Calculated properties

crystal & space group & system & theory & remark & result \\
\hline
the reaction CHNH* → CNH* + H* on Si-terminated Mo3Si(110) & - & - & harmonic transition-state theory on rev-vdW-DF2 & this method missed its lab check on barriers & base-10 logarithm of the forward reaction rate constant in s⁻¹ at 200 °C 3.1; base-10 logarithm of the forward reaction rate constant in s⁻¹ at 300 °C 4.9; base-10 logarithm of the forward reaction rate constant in s⁻¹ at 400 °C 6.2; log₁₀(k_−1/s⁻¹), reverse step, per site with θ = 1 for each reacting adsorbate, T = 300 °C 8.3 \\
indium arsenide (InAs) & - & Ag_i defect & DD-RSH-CAM & a lower state may be missing; this method missed its lab check & maximum stable charge state 1 e; lowest stable charge state 0.00 e \\
ZrO2:(Zn,W) in the polar Pca2₁ phase, on 3.12% and 3.12% of cation sites respectively & - & zero stress, one Zr30ZnWO64 special quasirandom structure (SQS) & LDA & not checked against measurements & mean optical dielectric constant 5.58 \\
B + I system (two neutral atoms in free space) & - & state: lowest found, energy reference: free atoms & scalar-relativistic Hartree-Fock & not checked against measurements; the basis may hold a barely bound electron too tightly & interaction energy at a separation of 0.15 Å 8760.8 eV \\
amorphous oxide of In and Zn in the atomic ratio 1:1 & - & O atom (bonded to 3 In at 2.07 to 2.15 Å), non-defective cell, melt-quench realization 3 & HSE06 on r2SCAN geometries & such values missed their lab check; a learned potential made the glass & C_Q(¹⁷O) 2.91 MHz \\
a-InGaZnO4 (low density, 5.53 g/cc) & - & O atom (neighbours Zn at 1.94 Å (which has 3 O), In at 2.07 Å (6 O), In at 2.10 Å (5 O); 2.61 Å from the defect) at interstitial H (charge -1; as H on metal; nearest metals Zn at 1.8 Å, In at 1.9 Å, Zn at 2.5 Å, Ga at 2.8 Å and In at 3.1 Å) & r²SCAN & not checked against measurements; a learned potential made the glass; usually not the lowest form at this charge; without the cell's charged background, about 0.2 eV higher per unit of positive charge; with the core hole its sign may differ & initial-state O 1s binding energy relative to the average for oxygen in the defect-free film -0.57 eV; initial-state contribution to the O 1s binding energy shift, referenced to the same atom with no defect present -0.57 eV \\
α-tellurium dioxide & P4_12_12 & B_Te defect & DD-RSH-CAM & this charge state isn't settled & shortest B–O separation, defect charge +1 1.32 Å; off-centre displacement of the B atom at charge +1 0.78 Å; shortest B–O separation, defect charge -1 1.34 Å; off-centre displacement of the B atom at charge -1 1.34 Å; shortest B–O separation, defect charge -3 1.36 Å; off-centre displacement of the B atom at charge -3 1.37 Å \\
Rb + Tl system (two neutral atoms in free space) & - & state: lowest found, energy reference: free atoms & scalar-relativistic MP2 & not checked against measurements; lacks spin-orbit coupling, which matters here & interaction energy at a separation of 3 Å -0.095 eV \\
gallium phosphide (GaP) & - & H_P defect, off-centre H configuration, q = +2, n_def = 1 × 10^20 cm^-3, phonon–electron scattering omitted & r2SCAN + T-matrix and Boltzmann transport & this method missed its lab check on dopants that give free carriers; the defect's scattering is probably a little low; rough, as an atom is too loosely held to be harmonic & κ_L (300 K, boundary MFP 20 nm) 5.34 W/m-K; κ_L (300 K, boundary MFP 100 nm) 9.22 W/m-K; κ_L (300 K, boundary MFP 1000 nm) 13.6 W/m-K \\
scandium nickel germanide Sc3Ni4Ge4 & Immm & relaxed using the r2SCAN functional, a the shortest axis and c the longest & LAK + Boltzmann transport with a constant mean free path & the same calculation in r2SCAN missed its lab check & ordinary R_H (B ∥ a, B → 0, 295 K) 2.11 ×10⁻¹⁰ m³/C; low-field Hall coefficient R_0 for H ∥ b at T = 295 K 1.88 ×10⁻¹⁰ m³/C; ordinary Hall resistivity per unit field ρ_H/B at 295 K for weak B along c (negative for electron-like conduction) 0.499 ×10⁻¹⁰ m³/C; orientation-averaged normal Hall coefficient at 295 K (low field, negative for n-type conduction) 1.50 ×10⁻¹⁰ m³/C \\
gas-phase reaction Rh(EtCp)(C2H4)2 + NH3 → Rh(NH2)(C2H4)2 + EtCpH & - & - & transition-state theory on CCSD(T)//PBE0-D3(BJ) & not checked against measurements; the saddle lies below the separated products; the barrier from the reactants' complex may be much higher & log10 k_eff (s⁻¹) per molecule at 100 Pa co-reactant pressure and 200 °C -16.8; log10 k_eff (s⁻¹) per molecule at 100 Pa co-reactant pressure and 300 °C -13.5; log10 k_eff (s⁻¹) per molecule at 100 Pa co-reactant pressure and 400 °C -11.1 \\
α-cristobalite SiO2(101) surface with 4.9 NH2/nm² & - & band of the antisymmetric N-H stretch of weakly hydrogen-bonded NH2 bonded to Si (8 modes per cell), A_cell = 1.6 nm² & rev-vdW-DF2 & such values missed their lab check in r2SCAN+rVV10; one of several forms of this termination & intensity-weighted mean harmonic frequency 3486 cm^-1 \\
fluorinated In2O3(111) surface of the bixbyite phase at a F coverage of 3.4 nm⁻² & - & reaction In(hfac)2* + F* + Hhfac(g) → In(hfac)3* + HF(g) at a top In atom (originally bonded to 3 O and 3 F), A = 1.78 nm² per surface cell & rev-vdW-DF2//r2SCAN+rVV10 & not checked against measurements; a state may be metastable & ligand uptake energy (negative = exothermic) 1.01 eV \\
(001) face of bare monoclinic WO3 & - & ordered monolayer of the thiol C12H26S (R-SH → RS* + H*, R = dodecyl, H* on a surface anion), coverage 3.69 molecules nm⁻², 2 per surface cell & BEEF-vdW on rev-vdW-DF2 geometries & not checked against measurements; protons moved, so the layer isn't quite the equation's product & average reaction energy per adsorbate (uncoated surface and gas as reference, negative = favourable) -1.32 eV \\
beta-gallium oxide & C2/m & Fe_Ga-H_i associate, charge +1, at a 6-fold site of Ga, Cs symmetry, local vibrational mode: the highest of 3, mainly a stretch of O-H & RPBE at r2SCAN's lattice & rough, as the stretch pulls hard on its neighbours & wave number within the harmonic approximation 2080 cm^-1 \\
bare W(110) & - & reaction HfCpCl3 → Hf(C5H5)Cl2* + Cl* (HfCpCl3 = trichloro(cyclopentadienyl)hafnium), 1.13 nm² cell & optB88-vdW//r2SCAN+rVV10 & not checked against measurements & reaction energy to the adsorbed products, relative to the separated reactants -2.82 eV \\
gas-phase ion-pair formation e⁻ + TiCl3(acac) → TiCl2(acac)⁺ + Cl⁻ + e⁻ & - & acac: acetylacetonato & r2SCAN-D4//ωB97X-D3(BJ) & not checked against measurements & thermodynamic threshold energy at 0 K 6.38 eV \\
HNMe2-adsorbed clean Rh(111) slab & - & molecular adsorption, coverage 1.01 nm⁻² & vdW-DF2 & the same calculation in r2SCAN+rVV10 missed its lab check & adsorption energy E_ads (negative = exothermic) -1.07 eV \\
β-Si3N4(0001) surface with 6.0 NH2/nm² and 6.0 NH/nm² & - & reaction N-Hf(NMe2)3* + NH3 + NH3 → N-Hf(NH2)(NMe2)2* + HNMe2 + NH3 (co-reactant's ligand exchange; following N-H* + Hf(NMe2)4 → N-Hf(NMe2)3* + HNMe2; the grafted Hf is bonded to one NH and one NH2 of the surface), lateral cell area of 1.50 nm² & r2SCAN+rVV10 & - & distance between H and N at the transition state, the shorter of two bonds the reaction forms 1.17 Å; TS bond distance H-N, longer of the two bonds formed in the reaction 1.36 Å; d(Hf–N) at the TS (bond formed) 2.28 Å; TS bond length of the shorter of the two N–H bonds that are cleaved 1.24 Å; R(N-H) in the transition-state geometry, longer of the two bonds broken 1.45 Å; d(Hf–N) at the TS (bond cleaved) 2.26 Å \\
pristine Cu(111) & - & reaction Hf(NMe2)4 → Hf(NMe2)3* + NMe2* (Hf(NMe2)4 = tetrakis(dimethylamido)hafnium) at a full inhibitor layer of diethyl sulfide (bound by Et2S → C4H9S* + ½ H2; 2.7 per nm²), less one molecule per cell,, slab cell with a surface area of 1.48 nm² & optB88-vdW//r2SCAN+rVV10 & not checked against measurements; an unconfirmed saddle; the inhibitors move aside, over an unknown barrier & energy of the transition state with respect to the separated reactants 0.05 eV; energy barrier with respect to the adsorbed state 1.24 eV \\
wurtzite AlN with Zn on 8.33% of the cation sites and Hf on 8.33% of the cation sites & - & (0001) film at 0% biaxial strain, one quasi-random Al40Zn4Hf4N48 cell, single domain & r2SCAN+rVV10 & not checked against measurements & piezoelectric stress constant e33 1.76 C m⁻²; piezoelectric stress constant e31 -0.66 C m⁻²; piezoelectric stress constant e15 -0.31 C m⁻²; substrate-clamped piezoelectric coefficient (e31,f) -1.30 C m⁻² \\
CH3OH adsorbate on Mo(110) & - & - & rev-vdW-DF2 & - & minimum bond length from adsorbed-species oxygen to surface molybdenum 2.25 Å; length of the C–H bond in the adsorbed state 1.10 Å; length of the C–O bond in the adsorbed state 1.45 Å; length of the O–H bond in the adsorbed state 0.98 Å \\
aqueous conversion of [Ti(C6H5O7)(OH)3]²⁻ (distorted octahedral, singlet, ligand bound by 1 alcohol O and 2 carboxyl O, protonated at carboxyl O) to [Ti(C6H5O7)(OH)3]²⁻ (octahedral, singlet, ligand bound by 1 alcohol OH and 2 carboxyl O, protonated at coordinated alcohol O) & - & ligand, in any protonation state: citrate & PBE0-D3(BJ)/SMD//B3LYP-D4 with no outer waters & not checked against measurements & standard free energy change ΔG° at 25 °C 3.3 kJ mol⁻¹ \\
Mo_Al at the Σ5 (310)[001] STGB of CsCl-type RhAl & - & A = 0.84 nm² per solute & PBEsol & not checked against measurements & free-surface minus interface segregation energy per solute atom (Rice-Wang, negative = embrittling), with the solute at its as-cleaved surface site 0.69 eV \\